At the mBEEF level, Nb2Ir3 (space group Immm, #71) shows a volume per atom of 15.1 A^3/atom.

According to PET-OMat-S (machine-learned potential), Hf3VC4 (space group Pmmm, #47) has a VRH shear modulus G of 172.6 GPa, a Hill-averaged Young's modulus of 417.6 GPa, a Poisson's ratio (Hill) of 0.210, a longitudinal wave velocity of the polycrystalline aggregate of 6.460 km/s, a transverse sound velocity vt of the polycrystalline aggregate of 3.915 km/s and a ΘD (elastic) of 567.5 K.

According to TPSS, TiAl2Si (space group I-4m2, #119) has a ΔHf of -0.44 eV per atom.

According to DFT (PBEsol), Ta2TiMo9 (space group Immm) has a ΔHf of -0.14 eV per atom.

According to DFT (PBEsol), Ba2CuZn (space group R3m, #160) has a volume per atom of 35.4 A^3/atom.

According to vdW-DF3-opt1, WReTeSe3 (space group Pmn21) has a volume per atom of 21.5 A^3/atom.

According to GFN1-xTB (tight binding), GeBi2Te4 (space group R-3m, #166) (lattice parameters set to SnBi2Te4 values) has a lowest optical phonon frequency at Γ (imaginary shown as negative) of -150.4 1/cm.

At the DFT (r2SCAN) level, Au4In7Pd (space group P-43m, #215) shows a volume per atom of 22.9 A^3/atom.

According to DFT (PBEsol), Sr2PdAgN (space group P4/mmm, #123) has an average DOS within approximately ±0.2 eV of the Fermi level of 0.473 states/eV per atom, a VRH shear modulus G of 32.46 GPa, a Hill-averaged Young's modulus of 83.48 GPa, an elastic tensor component C11 of 107.5 GPa, an elastic tensor component C12 of 18.19 GPa and an elastic tensor component C13 of 43.83 GPa.

At the MEAM (force field) level, CuPt4 (space group I4/m, #87) (under biaxial strain of +1.6% in the (001) plane) shows a volume per atom of 14.6 A^3/atom.

At the PET-MAD-S 1.6 (machine-learned potential) level, ZrHf3N4 (space group I4/mmm, #139) shows an elastic tensor component C44 of 88.61 GPa, a Poisson's ratio (Hill) of 0.259, a longitudinal wave velocity of the polycrystalline aggregate of 5.739 km/s, a transverse sound velocity vt of the polycrystalline aggregate of 3.274 km/s and a ΘD (elastic) of 476.3 K.

At the DFT (PBEsol) level, IrGe (space group P213, #198) (lattice parameters set to CoGe values) shows a lowest optical phonon frequency at Γ (imaginary shown as negative) of 139.2 1/cm.

According to SevenNet-0 (machine-learned potential), YScF6 (space group Fm-3m) has a ΔHf of -4.01 eV per atom.

According to DFT (r2SCAN), Cd3HgO4 (space group Pm-3m, #221) has a volume per atom of 13.4 A^3/atom.

According to DFT (PBEsol), Rb2NaMgF6 (space group Fm-3m, #225) has a longitudinal wave velocity of the polycrystalline aggregate of 4.260 km/s, a transverse sound velocity vt of the polycrystalline aggregate of 2.316 km/s and a ΘD (elastic) of 310.3 K.

At the DFT (r2SCAN) level, YGe2TaO8 (space group I-4, #82) shows an electron effective mass of 1.66 m_e.

According to DFT (r2SCAN), MgHgC4N4S4 (space group I-4, #82) (lattice parameters set to CdHgC4N4S4 values) (remark: without LO-TO splitting) has an ω_max(Γ) of 2198 1/cm.

At the DFT-LDA level, Ag3BiS4 (space group I-42m) shows a volume per atom of 23.3 A^3/atom.

According to PET-OMAD-S (machine-learned potential), CuAl2SbSe2 (space group I-4m2, #119) has a VRH shear modulus G of 24.24 GPa, a Hill-averaged Young's modulus of 64.40 GPa, an elastic tensor component C11 of 106.2 GPa, an elastic tensor component C12 of 32.94 GPa, an elastic tensor component C13 of 52.92 GPa and an elastic tensor component C33 of 74.97 GPa.

At the DFT (PBEsol) level, LaCu3Ge (space group Cm, #8) shows a mass per unit volume of 7.804 g/cm³, an average nearest-neighbor distance of 2.545 Å, an a-axis length of 6.023 Å, a unit-cell edge length b of 6.030 Å, a cell parameter along the c axis of 5.585 Å and an angle between the a and c axes of the conventional cell of 122.5 degrees.

At the DFT (PBEsol) level, Ta2Ti2GeSi (space group P4mm, #99) shows an elastic tensor component C33 of 356.7 GPa, an elastic tensor component C44 of 85.11 GPa and a Poisson's ratio (Hill) of 0.309.

At the hybrid DFT (HSE06) level, Y2ZrNiCu2Al3 (space group Amm2, #38) (remark: doubtful: it relaxed to a cell whose proportions differ from the given one's by over 8%) shows a ΔHf of -0.53 eV per atom.

According to AM05, BaSr2Ca2Te5 (space group C2/m) (remark: doubtful) has an electron effective mass of 0.35 m_e.

At the DFT (r2SCAN) level, D022 NbPd3 (space group I4/mmm) (+5.4% shear strain between [110] and [001]) shows a lowest optical phonon frequency at Γ (imaginary shown as negative) of 135.1 1/cm.

According to DFT (r2SCAN), RbLiPtF6 (space group P312, #149) (remark: without LO-TO splitting) has an ω_max(Γ) of 592 1/cm.

According to DFT (PBEsol), Hg2Zn3S5 (space group R3m, #160) has a ΔHf of -0.54 eV per atom.

At the DFT (PBEsol) level, Y2Sc2InN5 (space group Immm, #71) (remark: without LO-TO splitting) shows an ω_max(Γ) of 601 1/cm.

At the DFT (PBEsol) level, Mg2PbO4 (space group Fd-3m, #227) shows a ΔHf of -1.97 eV per atom.

According to BLYP, TaIr2Cu (space group I4/mmm, #139) (under biaxial strain of -0.8% in the (001) plane) has a volume per atom of 15.5 A^3/atom.

According to N12, In4GaP3As2 (space group R3m, #160) (uniaxial strain ε = +1.5% along [11-20]) has a strain energy per atom of 1.508 meV per atom and a σ (uniaxial, tension positive) of 1.322 GPa.

According to MACE-MPA-0 (machine-learned potential), SrYB2O6 (space group R-3) has an elastic tensor component C44 of 24.74 GPa, a Poisson's ratio (Hill) of 0.347, a longitudinal wave velocity of the polycrystalline aggregate of 5.611 km/s, a transverse sound velocity vt of the polycrystalline aggregate of 2.717 km/s and a ΘD (elastic) of 378.1 K.

According to MACE-MPA-0 (machine-learned potential), RuNi3Si2 (space group P4mm, #99) has an elastic tensor component C44 of 75.46 GPa and a Poisson's ratio (Hill) of 0.375.